DFT results

hydroxylated (0001) surface of hexagonal La2O3 with 10.0 OH groups per nm², surface O atom (bonded to 3 La, and to Al of the adsorbate; 0.7 Å below the adsorbate-free surface's top heavy atom) beside the adsorbed product of the step O-H* + AlEt3 → O-AlEt2* + C2H6, coverage 0.83 × 10¹⁴ cm⁻²
functional: PBEsol ΔSCF on r2SCAN+rVV10 geometries
remark: its lab check passed, but had no case like this; one of several forms of this termination; the surface is metastable, as it has a lower form; the substrate's O line converged slowly; the product may have lower forms; a little less sure, as it converged slowly
ΔBE(O 1s) vs. the substrate peak: 0.56 eV

a-HfO2/a-InGaZnO4 stack, O atom (bonded to 2 Zn at 1.87 to 2.12 Å, 1 Ga at 1.90 Å and 1 In at 2.29 Å; 4.5 Å from the defect's centre; 1.4 Å into the amorphous InGaZnO4 from the interface) at an O vacancy (charge +2; 2.4 Å into the amorphous InGaZnO4 from the interface) in a stack
functional: r2SCAN ΔSCF on HSE06 geometries
remark: atoms' shifts narrowly missed their lab check; one small model of the interface; includes a wider rearrangement of the stack; atoms move off their sites
E_B − ⟨E_B⟩ for O 1s (average taken inside the amorphous InGaZnO4 without the defect): 0.22 eV

hydroxylated (-111) facet of m-HfO2 bearing 2.3 terminal and 2.3 bridging OH groups plus 2.3 adsorbed H2O per nm², O atom (in C9H21O3Ti; bonded to C and Ti, and to Hf of the surface) of the adsorbed product of the step O-H* + Ti(OiPr)4 → O-Ti(OiPr)3* + iPrOH, coverage 0.76 × 10¹⁴ cm⁻²
functional: r2SCAN ΔSCF on r2SCAN+rVV10 geometries
remark: not checked against measurements; the product may have lower forms
O 1s BE shift vs. O bound to C and Ti in TTIP vapor: -0.47 eV
initial-state part of the O 1s shift (relative to O bonded to C and Ti in gaseous Ti(OiPr)4): 0.52 eV
final-state (screening) part of the O 1s shift (relative to O bonded to C and Ti in gaseous Ti(OiPr)4): -0.99 eV

amorphous In-Ga-Zn oxide (In:Ga:Zn = 5:1:6), O atom (of a hydroxyl; neighbours In at 2.14 Å (which has 5 O), In at 2.18 Å (6 O), In at 2.59 Å (6 O); H at 1.003 Å; 1.0 Å from the defect) at interstitial H (charge -1; as a hydroxyl; nearest metals In at 2.6 Å, In at 2.6 Å, In at 2.6 Å, Ga at 2.7 Å and Zn at 2.9 Å)
functional: r2SCAN ΔSCF
remark: a learned potential made the glass; it may ionize in a larger cell; metals trap two of the electrons, and in HSE06 such forms are almost never as stable as charge +1; includes a lasting rearrangement of the glass; without the cell's charged background, about 0.2 eV higher per unit of positive charge
O 1s core-level shift (CLS) from the mean O binding energy in the pristine film: 1.18 eV

In-Zn-O in the amorphous phase (In:Zn at. ratio 1:1), O atom (neighbours Zn at 1.97 Å (which has 4 O), In at 2.07 Å (6 O), Zn at 2.08 Å (4 O), In at 2.31 Å (6 O)), defect-free quenched configuration #5
functional: LAK ΔSCF on r2SCAN geometries
remark: not checked against measurements; a learned potential made the glass
O 1s core-level shift (CLS) from the mean O binding energy in the pristine film: -0.03 eV

TiN(111) with NH adsorbed at 100% of the lattice positions that the next N atoms would occupy, O atom (in C4H10AlO; bonded to C and Al; accepting an H bond from N) of the adsorbed product of the step N-H* + AlMe2(OiPr) → N-AlMe(OiPr)* + CH4, coverage 1.08 × 10¹⁴ cm⁻²
functional: r2SCAN ΔSCF on r2SCAN+rVV10 geometries
remark: not checked against measurements; an idealized termination; the product may have lower forms; the hole is probably overscreened in this small cell
core-level O 1s binding-energy shift (relative to O bonded to C and Al in gaseous AlMe2(OiPr), after adding the adsorbate-free surface's work function): -2.84 eV
final-state (screening) part of the O 1s shift (relative to O bonded to C and Al in gaseous AlMe2(OiPr), after adding the adsorbate-free surface's work function): -1.58 eV

hydroxylated anatase TiO2(001) surface (4.7 terminal OH/nm²), O atom (bonded to C and Si; accepting an H bond from O) of intact adsorbed Si(nPr)(OMe)3, coverage 0.78 × 10¹⁴ cm⁻²
functional: HSE06 ΔSCF on r2SCAN+rVV10 geometries
remark: not checked against measurements; the real surface's full reconstruction is left out
core-level O 1s binding-energy shift (relative to O bonded to C and Si in gaseous Si(nPr)(OMe)3): -0.08 eV

amorphous InGaZnO_x (In/Ga/Zn molar ratio 1/1/2), O atom (of a hydroxyl; neighbours Ga at 1.85 Å (which has 4 O), Zn at 1.97 Å (4 O); H at 0.996 Å; 1.0 Å from the defect) at interstitial H (charge -1; as a hydroxyl; nearest metals Ga at 2.3 Å, Zn at 2.5 Å, Ga at 2.5 Å, Ga at 2.8 Å and Zn at 3.0 Å)
functional: HSE06 ΔSCF on r2SCAN geometries
remark: a learned potential made the glass; metals trap two of the electrons, and in HSE06 such forms are almost never as stable as charge +1; includes a lasting rearrangement of the glass; without the cell's charged background, about 0.2 eV higher per unit of positive charge
O 1s core-level shift (CLS) from the mean O binding energy in the pristine film: 1.17 eV

Ga-Zn-O in the amorphous phase (Ga:Zn at. ratio 5:1), O atom (neighbours Ga at 1.81 Å (which has 3 O), Zn at 1.89 Å (4 O), Ga at 2.00 Å (5 O); 2.78 Å from the defect) at an O vacancy holding one H (charge +1; as H on metal; the missing O was bonded to 3 Ga; nearest metals Ga at 1.6 Å, Ga at 2.0 Å, Ga at 3.0 Å, Ga at 3.1 Å and Zn at 3.3 Å)
functional: LAK ΔSCF on r2SCAN geometries
remark: not checked against measurements; a learned potential made the glass; includes a lasting rearrangement of the glass; without the cell's charged background, about 0.2 eV higher per unit of positive charge
O 1s core-level shift (CLS) from the mean O binding energy in the pristine film: -0.58 eV

α-Al2O3 (0001) (hydroxylated, bridging OH: 15.3 nm⁻²), O atom (in a molecule with no bond to the surface; bonded to C and Si; accepting an H bond from O; one of 3 alike) of intact adsorbed SiPh(OMe)3, coverage 0.73 × 10¹⁴ cm⁻²
functional: PBEsol ΔSCF on r2SCAN+rVV10 geometries
remark: not checked against measurements
core-level O 1s binding-energy shift (relative to O bonded to C and Si in gaseous SiPh(OMe)3): -0.38 eV

amorphous In-Ga-Zn oxide (In:Ga:Zn = 1:4:1), O atom (of a hydroxyl; neighbours Ga at 1.87 Å (which has 4 O), Ga at 2.15 Å (5 O), In at 2.34 Å (6 O); H at 0.995 Å; 1.0 Å from the defect) at interstitial H (charge +1; as a hydroxyl; nearest metals Ga at 2.2 Å, Zn at 2.4 Å, Ga at 2.7 Å, In at 2.8 Å and In at 2.9 Å)
functional: HSE06 ΔSCF on r2SCAN geometries
remark: a learned potential made the glass; without the cell's charged background, about 0.2 eV higher per unit of positive charge
O 1s core-level shift (CLS) from the mean O binding energy in the pristine film: 1.65 eV

amorphous SiO2 with 2.1 OSiMe3 and 2.1 OH per nm², O atom (in C3H6O2; bonded to C, and to Si of the surface) of reacted EtCOOH (turned into C4H9O2 (with CH3 from the slab, on Si)), coverage 0.69 per nm²
functional: HSE06 ΔSCF on r2SCAN+rVV10 geometries
remark: not checked against measurements; one small patch, and a learned potential made the glass; the surface is metastable, as it has a lower form; other products may be lower
O 1s chemical shift referenced to O bonded to C in gas-phase EtCOOH: -1.53 eV

In-Zn-O in the amorphous phase (In:Zn at. ratio 2:1), O atom (neighbours In at 2.15 Å (which has 6 O), In at 2.17 Å (5 O), In at 2.28 Å (6 O), In at 2.37 Å (5 O); 2.5 Å from the defect) at an O vacancy (charge +2; the missing O was bonded to 3 In; nearest metals In at 2.3 Å, In at 2.7 Å, In at 2.8 Å, Zn at 2.9 Å and Zn at 3.0 Å)
functional: HSE06 ΔSCF on r2SCAN geometries
remark: not checked against measurements; a learned potential made the glass; includes a lasting rearrangement of the glass; without the cell's charged background, about 0.2 eV higher per unit of positive charge
O 1s core-level shift (CLS) from the mean O binding energy in the pristine film: -0.07 eV

amorphous In2O3 (a-In2O3), O atom (neighbours In at 2.12 Å (which has 5 O), In at 2.14 Å (6 O), In at 2.22 Å (5 O), In at 2.28 Å (6 O)), defect-free quenched configuration #7
functional: HSE06 ΔSCF on r2SCAN geometries
remark: not checked against measurements; a learned potential made the glass
O 1s core-level shift (CLS) from the mean O binding energy in the pristine film: 0.52 eV

HfZrO4 [Pc], N on O's site next to Ta on Hf's site, polar orthorhombic phase, Hf and Zr in alternate (001) planes, charge -2, on the O site with 2 Hf at 2.13 to 2.25 Å and 2 Zr at 2.13 to 2.26 Å, atom: O with 1 Hf at 2.04 Å, 1 Ta at 2.12 Å, 2 Zr at 2.16 to 2.62 Å, 2 O at 2.49 to 2.56 Å and 1 N at 2.63 Å, 2.1 Å from the defect
functional: HSE06 ΔSCF on r2SCAN geometries
remark: such values missed their lab check
O 1s binding energy shift with respect to the corresponding site in the pristine bulk: -0.21 eV
O 1s core-level binding energy shift relative to the average over O sites in the perfect crystal: -0.45 eV

SiO2 layer on the (001) surface of germanium, O atom (bonded to 1 P at 1.61 Å and 1 Si at 1.64 Å with an angle of 140°; bonded to the added P; 0.8 Å into the amorphous SiO2 from the interface) at a Ge dangling bond (backed by two Ge and one O) with P in place of the Ge (charge 0; 0.6 Å into the Ge from the interface) in a stack
functional: r2SCAN ΔSCF on HSE06 geometries
remark: atoms' shifts narrowly missed their lab check; one small model of the interface
E_B − ⟨E_B⟩ for O 1s (average taken inside the amorphous SiO2 without the defect): -0.40 eV

HfSiO4 on Si(001), O atom (bonded to 2 Si at 1.60 to 1.68 Å with an angle of 137°; 1.6 Å from the defect's centre; 0.2 Å into the Si from the interface) at a Si dangling bond (backed by two Si and one O) (charge +1; 1.1 Å into the Si from the interface) in a stack
functional: PBEsol ΔSCF on HSE06 geometries
remark: atoms' shifts narrowly missed their lab check; one small model of the interface
O 1s core-level shift (CLS) referenced to the same atom in the defect-free cell: 0.28 eV
O 1s chemical shift due to initial-state effects, relative to the same atom in the defect-free system: 0.53 eV
final-state relaxation contribution to the O 1s BE shift vs. the same atom with no defect: -0.25 eV

TaN(001)/a-HfO2/TaN(001) MIM structure with 4.8 added oxygen atoms per nm², O atom (bonded to 1 Al at 1.78 Å and 2 Hf at 2.03 to 2.15 Å; bonded to the added Al; 1.7 Å into the amorphous HfO2 from the electrode's outer plane) at Al on Ta's site (in the electrode's outer plane) in a stack
functional: PBEsol ΔSCF on r2SCAN geometries
remark: atoms' shifts narrowly missed their lab check; one small model of the interface; the stack has a lower, rebuilt form; the shift's zero is unsure by a few tenths of an eV
O 1s core-level shift (CLS) referenced to the average binding energy 3 to 5.5 Å from the metal in amorphous HfO2 with the defect absent: 0.00 eV
initial-state O 1s binding-energy shift with respect to the mean peak position 3–5.5 Å from the metal in amorphous HfO2 without the defect: -0.12 eV
final-state binding-energy shift ΔE_final of O 1s w.r.t. the site average in pristine a-HfO2 at a distance of 3 to 5.5 Å from the metal: 0.12 eV

a-InGaZnO4 model prepared by cooling at 3 K/ps, O atom (of a hydroxyl; neighbours Ga at 1.83 Å (which has 4 O), Zn at 1.97 Å (5 O); H at 1.002 Å; 1.0 Å from the defect) at interstitial H (charge -1; as a hydroxyl; nearest metals Ga at 2.4 Å, Zn at 2.4 Å, In at 2.5 Å, In at 2.8 Å and Ga at 3.3 Å)
functional: LAK ΔSCF on r2SCAN geometries
remark: a learned potential made the glass; it may ionize in a larger cell; metals trap two of the electrons, and in HSE06 such forms are almost never as stable as charge +1; includes a lasting rearrangement of the glass; without the cell's charged background, about 0.2 eV higher per unit of positive charge
O 1s core-level shift (CLS) from the mean O binding energy in the pristine film: 1.47 eV

a-HfO2/a-SiO2 stack, O atom (bonded to 1 H at 0.97 Å and 3 Hf at 2.21 to 2.83 Å; bonded to the added H; 1.8 Å into the amorphous HfO2 from the interface) at an O vacancy with added H (charge +3; 0.9 Å into the amorphous HfO2 from the interface) in a stack
functional: HSE06 ΔSCF
remark: atoms' shifts narrowly missed their lab check; one small model of the interface; includes a wider rearrangement of the stack; atoms move off their sites; the passivant doesn't stay bonded at the defect
E_B − ⟨E_B⟩ for O 1s (average taken inside the amorphous HfO2 without the defect): 2.44 eV

amorphous InGaZnO_x (In/Ga/Zn molar ratio 4/1/1), O atom (neighbours Ga at 1.85 Å (which has 3 O), Ga at 1.85 Å (4 O), In at 2.24 Å (6 O); 2.82 Å from the defect) at interstitial H (charge -1; as H on metal; nearest metals Ga at 1.6 Å, In at 2.0 Å, In at 3.1 Å, In at 3.3 Å and In at 3.4 Å)
functional: r2SCAN ΔSCF
remark: not checked against measurements; a learned potential made the glass; usually not the lowest form at this charge; includes a lasting rearrangement of the glass; without the cell's charged background, about 0.2 eV higher per unit of positive charge
O 1s core-level shift (CLS) from the mean O binding energy in the pristine film: 0.70 eV

Al2O3 layer on the (001) surface of silicon, O atom (bonded to 3 Al at 1.85 to 1.96 Å; 2.8 Å from the defect's centre; 6.0 Å into the amorphous Al2O3 from the interface) at an O vacancy (charge 0; 3.8 Å into the amorphous Al2O3 from the interface) in a stack
functional: PBEsol ΔSCF on HSE06 geometries
remark: atoms' shifts narrowly missed their lab check; one small model of the interface; includes a wider rearrangement of the stack
O 1s core-level shift (CLS) referenced to the same atom in the defect-free cell: 0.41 eV
O 1s chemical shift due to initial-state effects, relative to the same atom in the defect-free system: 0.79 eV
final-state relaxation contribution to the O 1s BE shift vs. the same atom with no defect: -0.38 eV

amorphous InGaZnO_x (In/Ga/Zn molar ratio 5/1/3), O atom (neighbours Zn at 2.01 Å (which has 4 O), In at 2.09 Å (5 O), Zn at 2.15 Å (5 O), In at 2.15 Å (5 O); 2.88 Å from the defect) at interstitial H (charge -1; as H on metal; nearest metals In at 1.8 Å, In at 1.9 Å, Zn at 2.8 Å, Ga at 2.9 Å and Zn at 3.2 Å)
functional: r2SCAN ΔSCF
remark: not checked against measurements; a learned potential made the glass; usually not the lowest form at this charge; without the cell's charged background, about 0.2 eV higher per unit of positive charge
O 1s core-level shift (CLS) from the mean O binding energy in the pristine film: -0.37 eV

β-Si3N4(0001) with 6.0 NH2 and 6.0 NH per nm², O atom (in C6H14O3V; bonded to V) of the adsorbed product of the step N-H* + VO(OiPr)3 → N-VO(OiPr)2* + iPrOH, coverage 0.67 per nm²
functional: PBEsol ΔSCF on r2SCAN+rVV10 geometries
remark: not checked against measurements; the product may have lower forms; less sure, as electrons probably drifted into a level that the hole pulls down
core-level O 1s binding-energy shift (relative to O bonded to V in gaseous VO(OiPr)3): -1.68 eV

amorphous InGaZnO_x (In/Ga/Zn molar ratio 10/1/1), O atom (of a hydroxyl; neighbours In at 2.16 Å (which has 5 O), In at 2.29 Å (6 O), In at 2.46 Å (6 O); H at 0.972 Å; 0.97 Å from the defect) at interstitial H (charge +1; as a hydroxyl; nearest metals In at 2.7 Å, In at 2.7 Å, In at 2.7 Å, In at 3.2 Å and In at 3.2 Å)
functional: HSE06 ΔSCF on r2SCAN geometries
remark: a learned potential made the glass; the structure isn't a minimum in HSE06; without the cell's charged background, about 0.2 eV higher per unit of positive charge
O 1s core-level shift (CLS) from the mean O binding energy in the pristine film: 1.61 eV

1L WSe2 covered by amorphous HfO2, O atom (bonded to 1 H at 0.97 Å and 2 Hf at 2.11 to 2.16 Å; bonded to the added H; 0.8 Å into the amorphous HfO2 from the interface) at a Se vacancy with added 2 H (charge +2; 1.3 Å into the monolayer WSe2 from the interface) in a stack
functional: PBEsol ΔSCF on HSE06+D3(BJ) geometries
remark: atoms' shifts narrowly missed their lab check; one small model of the interface
O 1s core-level shift (CLS) referenced to the same atom in the defect-free cell: 2.32 eV
O 1s chemical shift due to initial-state effects, relative to the same atom in the defect-free system: 1.64 eV
final-state relaxation contribution to the O 1s BE shift vs. the same atom with no defect: 0.68 eV

beta-Ga2O3 [C2/m], defect pair of titanium substituting for gallium and zinc substituting for gallium (TiGa–ZnGa), charge 0, on the Ga site with 6 O at 1.94 to 2.07 Å, atom: O with 1 Ti at 1.82 Å, 1 Ga at 1.85 Å and 1 Zn at 2.14 Å, 1.8 Å from the defect
functional: PBEsol ΔSCF on r2SCAN geometries
remark: such values missed their lab check
O 1s binding energy shift with respect to the corresponding site in the pristine bulk: 0.10 eV
O 1s core-level binding energy shift relative to the average over O sites in the perfect crystal: -0.12 eV

rhombohedral perovskite LaAlO3, defect pair of hafnium substituting for aluminum and silicon substituting for aluminum (HfAl–SiAl), charge +2, atom: O with 1 Si at 1.78 Å, 1 Hf at 2.06 Å and 4 La at 2.60 to 2.97 Å, 1.8 Å from the defect
functional: PBEsol ΔSCF on r2SCAN geometries
remark: such values missed their lab check
O 1s BE shift vs. pristine crystal: 0.91 eV

a-ZrO2/a-Al2O3 stack, O atom (bonded to 3 Al at 1.77 to 1.83 Å; 1.9 Å from the defect's centre; 3.2 Å into the amorphous Al2O3 from the interface) at an O vacancy (charge +2; 4.2 Å into the amorphous Al2O3 from the interface) in a stack
functional: PBEsol ΔSCF on HSE06 geometries
remark: atoms' shifts narrowly missed their lab check; one small model of the interface; includes a wider rearrangement of the stack; includes this model's interface dipole
E_B − ⟨E_B⟩ for O 1s (average taken inside the amorphous ZrO2 without the defect): 1.38 eV
initial-state term of the O 1s XPS chemical shift, measured from the mean peak position within the amorphous ZrO2 layer of the model without the defect: 0.10 eV
core-hole screening part of the oxygen 1s XPS peak shift from the mean position inside the defect-free amorphous ZrO2 layer: 1.28 eV

adsorbate-free Co(0001), O atom (bonded to C, and to Co of the surface; one of 2 alike) of intact adsorbed CoCp(CO)2, coverage 1.19 × 10¹⁴ cm⁻²
functional: PBEsol ΔSCF on r2SCAN+rVV10 geometries
remark: not checked against measurements
E_B(O 1s) plus adsorbate-free surface work function, minus E_B of O bonded to C in gaseous CoCp(CO)2: -3.06 eV

Ga-Zn-O in the amorphous phase (Ga:Zn at. ratio 2:1), O atom (neighbours Ga at 1.82 Å (which has 4 O), Ga at 1.94 Å (4 O), Ga at 1.95 Å (4 O); 1.69 Å from the defect) at an O vacancy (charge +2; the missing O was bonded to 2 Ga and 1 Zn; nearest metals Ga at 1.9 Å, Ga at 2.1 Å, Zn at 2.5 Å, Ga at 3.4 Å and Ga at 3.5 Å)
functional: HSE06 ΔSCF on r2SCAN geometries
remark: not checked against measurements; a learned potential made the glass; without the cell's charged background, about 0.2 eV higher per unit of positive charge
O 1s core-level shift (CLS) from the mean O binding energy in the pristine film: 1.32 eV

In-Ga-O in the amorphous phase (In:Ga at. ratio 1:5), O atom (of a hydroxyl; neighbours Ga at 1.88 Å (which has 5 O), Ga at 1.88 Å (4 O); H at 0.971 Å; 0.97 Å from the defect) at interstitial H (charge +1; as a hydroxyl; nearest metals Ga at 2.4 Å, Ga at 2.5 Å, Ga at 2.7 Å, Ga at 2.7 Å and In at 3.5 Å)
functional: LAK ΔSCF on r2SCAN geometries
remark: a learned potential made the glass; includes a lasting rearrangement of the glass; without the cell's charged background, about 0.2 eV higher per unit of positive charge
O 1s core-level shift (CLS) from the mean O binding energy in the pristine film: 2.10 eV